Simulation summary

* MgLaSn (space group I4/mmm), (100) surface, 4.5 Å film: r2SCAN+SOC (remark: doubtful: so small a gap may close between the k-points) calculated band gap 0.03 eV
* NbPtSe2Te2, free-standing 2D crystal: DFT (PBEsol) calculated band gap 0.00 eV
* WNi2 (space group P6/mmm), (10-10) surface, 14.0 Å film: HSE06 hybrid DFT calculated band gap 0.00 eV
* Ca2Pd6Ga (space group C2/m), (001) surface, 5.9 Å film: DFT-LDA calculated band gap 0.00 eV
* Nb3PdS6 (space group R-3), (11-20) surface, 8.7 Å film: HSE06 hybrid DFT calculated band gap 0.00 eV
* RbSbS2 (space group P-1), (010) surface, 9.2 Å film: TM calculated band gap 1.97 eV
* TiNbMnRu, (110) film, about 9 Å thick, with Re for the outermost Mn: HSE06 hybrid DFT calculated band gap 0.00 eV
* monoclinic Rb4CuAu3O8 (space group Cm): HSE06 hybrid DFT (remark: doubtful: two programs disagree under PBEsol) calculated band gap 2.45 eV
* tetragonal TiTa (space group P4/mmm): HSE06 hybrid DFT calculated band gap 0.00 eV
* Li2NiO3 (space group C2/m): HSE06 hybrid DFT calculated band gap 2.88 eV
* trigonal LaPt2PdSi2 (space group P-3m1): HSEsol calculated band gap 0.00 eV
* V4N2PAs (space group P-6m2), (11-20) surface, 6.0 Å film: HSEsol calculated band gap 0.00 eV
* quartz-type germania, (10-11) face, film 13.8 angstroms in thickness: EV93 calculated band gap 0.94 eV; vs expt.: bulk GeO2 (hexagonal, quartz type, P3121): band gap = 6.6 eV
* W2TiVO8 (space group Imm2): HSE06 hybrid DFT calculated band gap 0.00 eV
* Mn2TiSe4 (space group Cm), (010) surface, 7.0 Å film: HISS calculated band gap 1.77 eV
* PdZn3 (space group I4/mmm), (100) surface, 3.7 Å film: optB88-vdW calculated band gap 0.00 eV
* Fe2Ir5Ni2, thin film exposing the (001) face, ~11 Å thick, indexed on the ordered crystal's axes, outermost Fe replaced by Ru: rev-vdW-DF2 calculated band gap 0.00 eV
* hexagonal NaICl2 (space group P63/mmc): LAK calculated band gap 1.87 eV
* cubic barium hexaboride (space group Pm-3m), (311) face, film 5.1 angstroms in thickness: HSE06 hybrid DFT calculated band gap 0.38 eV
* trigonal Sc2CuGa3 (space group P3m1), (11-20) face, film 6.3 angstroms in thickness: HSE06 hybrid DFT calculated band gap 0.00 eV
* CaLaSi2, thin film exposing the (001) face, ~13 Å thick, indexed on the ordered crystal's axes, outermost Si replaced by Ga: HSE06 hybrid DFT calculated band gap 0.00 eV
* monoclinic SnPt3S2Se6 (space group Pm): HSE06+D3 calculated band gap 1.10 eV
* tetragonal ZrCoPt2 (space group I4/mmm): AM05 calculated band gap 0.00 eV
* InBi2Se4 (space group R-3m), sheet, 1 layer: r2SCAN+D3(BJ) calculated band gap 0.00 eV